First-principles data

With HSE06 hybrid DFT, we obtain for tetragonal InAuSc2 [P4/mmm] (at p = 2 GPa) a N(E) within ~0.2 eV of EF of 0.387 states/eV per atom.
With r2SCAN+D3(BJ), we obtain for orthorhombic ordered Hf3Te0.5Se1.5 [Amm2] (biaxially strained by +1.5% in the (001) plane) a N(E) within ~0.2 eV of EF of 0.338 states/eV per atom, a ΔE vs. the undeformed cell of 7.864 meV/atom and a mean biaxial stress (tension positive) of 3.660 GPa.
With GGA-PBEsol, we obtain for monoclinic NaO3 (sodium ozonide) [P21] (at p = 5 GPa) (remark: doubtful: the cell's symmetry or starting geometry may have kept it from a lower structure) a N(E) within ~0.2 eV of EF of 0.951 states/eV per atom.
Calculations on cubic AgPtW6 [Pm-3] with r2SCAN meta-GGA yield a N(E) within ~0.2 eV of EF of 0.864 states/eV per atom.
With r2SCAN meta-GGA, we obtain for BaRh2Sb2 [I4/mmm] a N(E) within ~0.2 eV of EF of 0.817 states/eV per atom.
With SOGGA, we obtain for rhombohedral Al5W [R32] a N(E) within ~0.2 eV of EF of 0.262 states/eV per atom.
With r2SCAN+SOC, we obtain for hexagonal SnNbTiC [P63mc] a N(E) within ~0.2 eV of EF of 0.540 states/eV per atom.
Calculations on B27 titanium monosilicide (biaxially strained by +1% in the (001) plane) with DFT-LDA yield a N(E) within ~0.2 eV of EF of 0.318 states/eV per atom.
Calculations on tetragonal CuIrNb2 [P4/mmm] with GGA-PBEsol yield a N(E) within ~0.2 eV of EF of 0.952 states/eV per atom, an isotropic shear modulus μ (Hill approximation) of 72.97 GPa, an E_Hill of 196.7 GPa, a stiffness matrix element C11 of 361.5 GPa, a stiffness matrix element C12 of 120.5 GPa and a stiffness matrix element C13 of 174.2 GPa.
Calculations on Pd7In [I4/mmm] with rev-vdW-DF2 yield a N(E) within ~0.2 eV of EF of 1.280 states/eV per atom.
Calculations on Sc2TiN3 [P-3m1] (on the lattice of Sc2HfN3) with PBEsol+SOC yield a N(E) within ~0.2 eV of EF of 0.261 states/eV per atom.
With optB88-vdW, we obtain for rhombohedral Au3SbSeTe3 [R3m] a N(E) within ~0.2 eV of EF of 0.683 states/eV per atom.
Calculations on 1T-PdSe2 [P-3m1] (+0.75% shear strain between [0001] and [1-100]) with r2SCAN meta-GGA yield a N(E) within ~0.2 eV of EF of 0.372 states/eV per atom, an average Fermi velocity of 4.993 10⁵ m/s, a ΔE vs. the undeformed cell of 0.055 meV/atom and a σ_shear of 0.082 GPa.
Calculations on monoclinic CoTe5 [P2/m] (at p = 1 GPa) with DFT-LDA yield a N(E) within ~0.2 eV of EF of 0.619 states/eV per atom.
With WC, we obtain for tetragonal RbF2 [I4/mmm] a N(E) within ~0.2 eV of EF of 1.384 states/eV per atom and an average Fermi velocity of 1.238 10⁵ m/s.
With GGA-PBEsol, we obtain for hexagonal InTaTiC [P-6m2] (in the unit cell of TiVInC) a N(E) within ~0.2 eV of EF of 0.307 states/eV per atom.
Calculations on rhombohedral Zr2MgC [R-3m] with HSEsol yield a N(E) within ~0.2 eV of EF of 0.297 states/eV per atom and an average Fermi velocity of 4.535 10⁵ m/s.
With BEEF-vdW, we obtain for tetragonal NbTi2B2 [P4/mbm] a N(E) within ~0.2 eV of EF of 0.835 states/eV per atom.
Calculations on tetragonal Al6AgTi [P4/mmm] (in the unit cell of TiCuAl6) with DFT-LDA yield a N(E) within ~0.2 eV of EF of 0.573 states/eV per atom.
With r2SCAN meta-GGA, we obtain for Ti4IrPt [P4/mmm] a N(E) within ~0.2 eV of EF of 0.487 states/eV per atom, a directionally averaged bare plasma frequency of 4.372 eV, a basal-plane Drude plasma energy ħω_p of 4.775 eV, a c-axis Drude plasma frequency of 3.425 eV, a mean ρ0 × λ over crystal directions of 12.82 10⁻¹⁶ Ω m² and a bulk resistivity × MFP, basal plane of 10.94 10⁻¹⁶ Ω m².
Calculations on orthorhombic PdFe2 [Cmmm] with GGA-PBEsol yield a N(E) within ~0.2 eV of EF of 0.981 states/eV per atom, a spin polarization near EF of -70.29 %, an isotropic shear modulus μ (Hill approximation) of 53.20 GPa, an E_Hill of 146.1 GPa, a largest on-site spin moment of 2.800 μ_B and a Hill-averaged Poisson ratio of 0.373.
With r2SCAN+rVV10, we obtain for rhombohedral ordered SnZnSe0.5Te1.5 [R3m] a N(E) within ~0.2 eV of EF of 0.080 states/eV per atom.
With GGA-PBEsol, we obtain for hexagonal Ir3Mo [P63/mmc] a N(E) within ~0.2 eV of EF of 0.580 states/eV per atom.
With HSE06 hybrid DFT, we obtain for tetragonal Cu2LaGeSi [I4mm] a N(E) within ~0.2 eV of EF of 0.241 states/eV per atom.